{"compound": "WSi2", "system": "(001) film, about 8 Å thick, with As for the outermost Si", "method": "DFT-LDA", "near-Fermi-level density of states (DOS, window half-width ≈ 0.2 eV) [states/eV per atom]": 0.736}
{"compound": "B2 RuTi", "system": "(110) facet, 6.5 Å film", "method": "DFT (PBE)", "near-Fermi-level density of states (DOS, window half-width ≈ 0.2 eV) [states/eV per atom]": 0.758}
{"compound": "TiBi2AlO6", "space_group": "R-3, #148", "system": "(11-20) facet, 8.3 Å film", "method": "r2SCAN meta-GGA", "near-Fermi-level density of states (DOS, window half-width ≈ 0.2 eV) [states/eV per atom]": 0.166}
{"compound": "Pt3Ge", "space_group": "C2/m, #12", "system": "(010) facet, 11.7 Å film", "method": "DFT (PBEsol)", "near-Fermi-level density of states (DOS, window half-width ≈ 0.2 eV) [states/eV per atom]": 0.614}
{"compound": "zinc-blende TlBi", "system": "(110) facet, 12.4 Å film", "method": "DFT-LDA", "remark": "doubtful", "near-Fermi-level density of states (DOS, window half-width ≈ 0.2 eV) [states/eV per atom]": 0.231}
{"compound": "ordered Pb2Si0.5Ge0.5", "space_group": "P4/mmm, #123", "method": "DFT (PBE)", "near-Fermi-level density of states (DOS, window half-width ≈ 0.2 eV) [states/eV per atom]": 0.322}
{"compound": "MnCo", "space_group": "Pm-3m, #221", "system": "(110) facet, 6.0 Å film", "method": "optB86b-vdW", "near-Fermi-level density of states (DOS, window half-width ≈ 0.2 eV) [states/eV per atom]": 1.226, "degree of spin polarisation around EF [%]": 24.16, "highest spin moment of any atom [μB]": 3.145}
{"compound": "Ca2CuO2Br2", "space_group": "I4/mmm, #139", "system": "ultrathin sheet, 1 layer", "method": "PBE+D3(BJ)", "near-Fermi-level density of states (DOS, window half-width ≈ 0.2 eV) [states/eV per atom]": 0.119}
{"compound": "La", "system": "slab model of the (0001) surface, about 9 Å thick, with Sc for the outermost La", "method": "DFT (PBEsol)", "remark": "doubtful: the average over energy may be far from the value at the Fermi level itself, and can even change the other way", "near-Fermi-level density of states (DOS, window half-width ≈ 0.2 eV) [states/eV per atom]": 3.332}
{"compound": "Fe3Co", "space_group": "Cmmm, #65", "system": "(010) facet, 5.9 Å film", "method": "DFT (PBEsol)", "remark": "doubtful", "near-Fermi-level density of states (DOS, window half-width ≈ 0.2 eV) [states/eV per atom]": 0.903}
{"compound": "orthorhombic MnP", "space_group": "Pnma", "system": "(001) surface, 5.8 Å film", "method": "MS2", "near-Fermi-level density of states (DOS, window half-width ≈ 0.2 eV) [states/eV per atom]": 0.603, "degree of spin polarisation around EF [%]": -29.86, "highest spin moment of any atom [μB]": 2.396}
{"compound": "InAlNSb", "space_group": "P3m1, #156", "method": "r²SCAN+SOC", "near-Fermi-level density of states (DOS, window half-width ≈ 0.2 eV) [states/eV per atom]": 0.181}